RPBE//rev-vdW-DF2 gives the reaction NiCp2(g) + SiH4(g) → NiSi(s) + 2 CpH(g) + H2(g) (remark: this method missed its lab check, putting depositions too far uphill) a ΔEel for the reaction of -1.89 eV, a ΔG_rxn (200 °C, each gas at 1 bar) of -2.38 eV, a ΔG_rxn (300 °C, each gas at 1 bar) of -2.50 eV and a ΔG_rxn (400 °C, each gas at 1 bar) of -2.62 eV. rev-vdW-DF2 predicts that the reaction WOCl4(g) + 5/2 Si2H6(g) → WSi2(s) + 2 SiCl2(g) + SiO(g) + 15/2 H2(g) (remark: this method missed its lab check, putting depositions too far uphill) has a ΔEel for the reaction of 0.61 eV, a ΔG_rxn (200 °C, each gas at 1 bar) of -3.69 eV, a ΔG_rxn (300 °C, each gas at 1 bar) of -4.49 eV and a ΔG_rxn (400 °C, each gas at 1 bar) of -5.30 eV. r2SCAN+rVV10//rev-vdW-DF2 gives the reaction 2 MoOCl4(g) + 3/2 Si2H6(g) → Mo(s) + MoO2Cl2(g) + 3 SiCl2(g) + 9/2 H2(g) (remark: this method missed its lab check, putting depositions too far uphill) a ΔEel for the reaction of 1.13 eV, a ΔG_rxn (200 °C, each gas at 1 bar) of -2.35 eV, a ΔG_rxn (300 °C, each gas at 1 bar) of -3.01 eV and a ΔG_rxn (400 °C, each gas at 1 bar) of -3.66 eV. optB88-vdW//rev-vdW-DF2 predicts that the reaction Ir(MeCp)(chd)(g) + 6 N2H4(g) → Ir(s) + 12 HCN(g) + 27/2 H2(g) (chd: 1,3-cyclohexadiene) (remark: this method missed its lab check, putting depositions too far uphill) has a ΔEel for the reaction of 12.28 eV, a ΔG_rxn (200 °C, each gas at 1 bar) of -3.99 eV, a ΔG_rxn (300 °C, each gas at 1 bar) of -6.60 eV and a ΔG_rxn (400 °C, each gas at 1 bar) of -9.25 eV. optB88-vdW//rev-vdW-DF2 gives the reaction Ru(PhEt)(chd)(g) + 11 O2(g) → Ru(s) + C6H6(g) + 8 CO2(g) + 6 H2O(g) (PhEt: ethylbenzene, chd: 1,3-cyclohexadiene) (remark: this method missed its lab check, putting depositions too far uphill) a ΔEel for the reaction of -46.02 eV, a ΔG_rxn (200 °C, each gas at 1 bar) of -47.74 eV, a ΔG_rxn (300 °C, each gas at 1 bar) of -48.14 eV and a ΔG_rxn (400 °C, each gas at 1 bar) of -48.55 eV. RPBE//rev-vdW-DF2 gives the reaction 14 Al(CH3)2Cl(g) + TiI4(g) → Al3Ti(s) + 7 Al(CH3)Cl2(g) + 4 AlI(g) + 21 CH3(g) (remark: this method missed its lab check, putting depositions too far uphill) a ΔEel for the reaction of 40.77 eV, a ΔG_rxn (200 °C, each gas at 1 bar) of 28.22 eV, a ΔG_rxn (300 °C, each gas at 1 bar) of 26.03 eV and a ΔG_rxn (400 °C, each gas at 1 bar) of 23.84 eV. r2SCAN+rVV10//rev-vdW-DF2 gives the reaction Ti(CH3)2Cp2(g) + 2 SiH4(g) → TiSi2(s) + 6 C2H4(g) (remark: this method missed its lab check, putting depositions too far uphill) a ΔEel for the reaction of 0.92 eV, a ΔG_rxn (200 °C, each gas at 1 bar) of -1.13 eV, a ΔG_rxn (300 °C, each gas at 1 bar) of -1.63 eV and a ΔG_rxn (400 °C, each gas at 1 bar) of -2.12 eV. RPBE//rev-vdW-DF2 predicts that the reaction Ru(EtCp)2(g) + 1/2 [Al(N(CH3)2)3]2(g) → RuAl(s) + 47/20 cyclo[C(CHCH3)CHCHCHCH](g) + 11/20 CH3NCH2(g) + 49/20 HCN(g) + 6 H2(g) (remark: this method missed its lab check, putting depositions too far uphill) has a ΔEel for the reaction of 7.60 eV, a ΔG_rxn (200 °C, each gas at 1 bar) of -0.95 eV, a ΔG_rxn (300 °C, each gas at 1 bar) of -2.40 eV and a ΔG_rxn (400 °C, each gas at 1 bar) of -3.86 eV. rev-vdW-DF2 gives the reaction TaCl5(g) + 3/2 [AlCl3]2(g) + 7 H2(g) → Al3Ta(s) + 14 HCl(g) (remark: this method missed its lab check, putting depositions too far uphill) a ΔEel for the reaction of 13.60 eV, a ΔG_rxn (200 °C, each gas at 1 bar) of 10.43 eV, a ΔG_rxn (300 °C, each gas at 1 bar) of 9.77 eV and a ΔG_rxn (400 °C, each gas at 1 bar) of 9.13 eV. RPBE//rev-vdW-DF2 gives the reaction MoCl5(g) + 9 SiH3Cl(g) → MoSi2(s) + 7 SiCl2(g) + 27/2 H2(g) (remark: this method missed its lab check, putting depositions too far uphill) a ΔEel for the reaction of 4.65 eV, a ΔG_rxn (200 °C, each gas at 1 bar) of -2.20 eV, a ΔG_rxn (300 °C, each gas at 1 bar) of -3.46 eV and a ΔG_rxn (400 °C, each gas at 1 bar) of -4.74 eV. r2SCAN+rVV10//rev-vdW-DF2 gives the reaction Pt(acac)2(g) + SiH3N(CH3)2(g) → PtSi(s) + 2 CH3C(O)CHCCH2(g) + CH3NCH2(g) + H2(g) + 2 H2O(g) (acac: acetylacetonate) (remark: this method missed its lab check, putting depositions too far uphill) a ΔEel for the reaction of 2.57 eV, a ΔG_rxn (200 °C, each gas at 1 bar) of -0.90 eV, a ΔG_rxn (300 °C, each gas at 1 bar) of -1.56 eV and a ΔG_rxn (400 °C, each gas at 1 bar) of -2.21 eV. RPBE//rev-vdW-DF2 predicts that the reaction Rh(EtCp)(chd)(g) + 9/4 (CH3)3CNH2(g) → Rh(s) + 79/8 C2H4(g) + 9/4 HCN(g) (chd: 1,3-cyclohexadiene) (remark: this method missed its lab check, putting depositions too far uphill) has a ΔEel for the reaction of 8.22 eV, a ΔG_rxn (200 °C, each gas at 1 bar) of 0.17 eV, a ΔG_rxn (300 °C, each gas at 1 bar) of -1.32 eV and a ΔG_rxn (400 °C, each gas at 1 bar) of -2.78 eV. rev-vdW-DF2 gives the reaction 3/4 Mo3Si(s) + MoI4(g) → 1/4 Mo5Si3(s) + 2 MoI2(s) (remark: this method missed its lab check, putting depositions too far uphill) a ΔEel for the reaction of -2.58 eV, a ΔG_rxn (200 °C, each gas at 1 bar) of -1.39 eV, a ΔG_rxn (300 °C, each gas at 1 bar) of -1.16 eV and a ΔG_rxn (400 °C, each gas at 1 bar) of -0.93 eV. optB88-vdW//rev-vdW-DF2 gives the reaction Ni(CH2CHCH2)2(g) + 6 SiH2I2(g) → NiSi2(s) + 4 SiHI3(g) + 2 CH3CHCH2(g) + 3 H2(g) (remark: this method missed its lab check, putting depositions too far uphill) a ΔEel for the reaction of -2.85 eV, a ΔG_rxn (200 °C, each gas at 1 bar) of -3.72 eV, a ΔG_rxn (300 °C, each gas at 1 bar) of -3.91 eV and a ΔG_rxn (400 °C, each gas at 1 bar) of -4.12 eV. RPBE//rev-vdW-DF2 gives the reaction 3 Ni(iPr-dad)2(g) + 1/2 [AlCl3]2(g) → Ni3Al(s) + 6 CH3CCH(g) + 9 C2H2(g) + 12 HCN(g) + 39/2 H2(g) + 3 HCl(g) (iPr-dad: 1,4-diisopropyl-1,4-diazabutadiene) (remark: this method missed its lab check, putting depositions too far uphill) a ΔEel for the reaction of 52.22 eV, a ΔG_rxn (200 °C, each gas at 1 bar) of 11.80 eV, a ΔG_rxn (300 °C, each gas at 1 bar) of 4.82 eV and a ΔG_rxn (400 °C, each gas at 1 bar) of -2.21 eV. r2SCAN+rVV10//rev-vdW-DF2 predicts that the reaction Nb(CH3O)5(g) + 2 SiCl4(g) → NbSi2(s) + 5 CO(g) + 7/2 H2(g) + 8 HCl(g) (remark: this method missed its lab check, putting depositions too far uphill) has a ΔEel for the reaction of 17.01 eV, a ΔG_rxn (200 °C, each gas at 1 bar) of 6.42 eV, a ΔG_rxn (300 °C, each gas at 1 bar) of 4.60 eV and a ΔG_rxn (400 °C, each gas at 1 bar) of 2.77 eV. RPBE//rev-vdW-DF2 gives the reaction 14 CuAl2(s) + Cu(P(CH3)3)(acac)(g) → 2/3 Al2O3(s) + 8/3 Al4C3(s) + 15 CuAl(s) + AlP(s) + 8 H2(g) (acac: acetylacetonate) (remark: this method missed its lab check, putting depositions too far uphill) a ΔEel for the reaction of -4.78 eV, a ΔG_rxn (200 °C, each gas at 1 bar) of -9.00 eV, a ΔG_rxn (300 °C, each gas at 1 bar) of -9.51 eV and a ΔG_rxn (400 °C, each gas at 1 bar) of -10.02 eV. RPBE//rev-vdW-DF2 gives the reaction Co(iPr-amd)2(g) + AlH3(N(CH3)3)(g) → CoAl(s) + 2 CH3CN(g) + 6 C2H4(g) + 3 HCN(g) + 13/2 H2(g) (iPr-amd: N,N'-diisopropylacetamidinate) (remark: this method missed its lab check, putting depositions too far uphill) a ΔEel for the reaction of 8.20 eV, a ΔG_rxn (200 °C, each gas at 1 bar) of -4.83 eV, a ΔG_rxn (300 °C, each gas at 1 bar) of -7.13 eV and a ΔG_rxn (400 °C, each gas at 1 bar) of -9.43 eV. optB88-vdW//rev-vdW-DF2 gives the reaction Ir(EtCp)(chd)(g) → Ir(s) + 35/4 C(s) + 17/4 CH4(g) (chd: 1,3-cyclohexadiene) (remark: this method missed its lab check, putting depositions too far uphill) a ΔEel for the reaction of -5.77 eV, a ΔG_rxn (200 °C, each gas at 1 bar) of -7.94 eV, a ΔG_rxn (300 °C, each gas at 1 bar) of -8.34 eV and a ΔG_rxn (400 °C, each gas at 1 bar) of -8.73 eV. rev-vdW-DF2 predicts that the reaction Ta(CH3O)5(g) + 2 SiHCl3(g) → TaSi2(s) + 5 CO(g) + 11/2 H2(g) + 6 HCl(g) (remark: this method missed its lab check, putting depositions too far uphill) has a ΔEel for the reaction of 14.80 eV, a ΔG_rxn (200 °C, each gas at 1 bar) of 4.46 eV, a ΔG_rxn (300 °C, each gas at 1 bar) of 2.70 eV and a ΔG_rxn (400 °C, each gas at 1 bar) of 0.94 eV. RPBE//rev-vdW-DF2 predicts that the reaction 2 RuCl4(g) + 3 SiHCl3(g) + 7 H2(g) → Ru2Si3(s) + 17 HCl(g) (remark: this method missed its lab check, putting depositions too far uphill) has a ΔEel for the reaction of -0.01 eV, a ΔG_rxn (200 °C, each gas at 1 bar) of -3.21 eV, a ΔG_rxn (300 °C, each gas at 1 bar) of -3.87 eV and a ΔG_rxn (400 °C, each gas at 1 bar) of -4.53 eV. optB88-vdW//rev-vdW-DF2 predicts that the reaction 3 Al(CH3CH(CH2)CH3)3(g) + 1/2 [Cu(iPr-amd)]2(g) → CuAl2(s) + Al(CH3CH(CH2)CH3)2(iPr-amd)(g) + 7 CH3C(CH2)CH3(g) + 7/2 H2(g) (iPr-amd: N,N'-diisopropylacetamidinate) (remark: this method missed its lab check, putting depositions too far uphill) has a ΔEel for the reaction of 2.54 eV, a ΔG_rxn (200 °C, each gas at 1 bar) of -4.03 eV, a ΔG_rxn (300 °C, each gas at 1 bar) of -5.19 eV and a ΔG_rxn (400 °C, each gas at 1 bar) of -6.36 eV. RPBE//rev-vdW-DF2 predicts that the reaction 4 Rh(s) + Si2H6(g) → 2 Rh2Si(s) + 3 H2(g) (remark: not checked against measurements) has a ΔEel for the reaction of -4.35 eV, a ΔG_rxn (200 °C, each gas at 1 bar) of -5.38 eV, a ΔG_rxn (300 °C, each gas at 1 bar) of -5.56 eV and a ΔG_rxn (400 °C, each gas at 1 bar) of -5.76 eV. optB88-vdW//rev-vdW-DF2 predicts that the reaction 31 Mo(s) + Mo((CH3)3CN)2(N(CH3)2)2(g) → 12 Mo2C(s) + 4 Mo2N(s) + 15 H2(g) (remark: this method missed its lab check, putting depositions too far uphill) has a ΔEel for the reaction of -5.37 eV, a ΔG_rxn (200 °C, each gas at 1 bar) of -16.71 eV, a ΔG_rxn (300 °C, each gas at 1 bar) of -18.32 eV and a ΔG_rxn (400 °C, each gas at 1 bar) of -19.98 eV. optB88-vdW//rev-vdW-DF2 predicts that the reaction 2 IrSi(s) + SiH2Cl2(g) → 1/2 Ir4Si5(s) + 1/2 SiCl4(g) + H2(g) (remark: not checked against measurements) has a ΔEel for the reaction of -0.29 eV, a ΔG_rxn (200 °C, each gas at 1 bar) of -0.42 eV, a ΔG_rxn (300 °C, each gas at 1 bar) of -0.44 eV and a ΔG_rxn (400 °C, each gas at 1 bar) of -0.46 eV. r2SCAN+rVV10//rev-vdW-DF2 gives the reaction 2 Co(acac)2(g) + 9 Al(CH3)3(g) → Co2Al9(s) + 5/6 CH3CHCH2(g) + 21/2 C2H4(g) + 8 CO(g) + 31/2 CH4(g) (acac: acetylacetonate) (remark: this method missed its lab check, putting depositions too far uphill) a ΔEel for the reaction of 7.20 eV, a ΔG_rxn (200 °C, each gas at 1 bar) of -7.38 eV, a ΔG_rxn (300 °C, each gas at 1 bar) of -10.21 eV and a ΔG_rxn (400 °C, each gas at 1 bar) of -12.97 eV.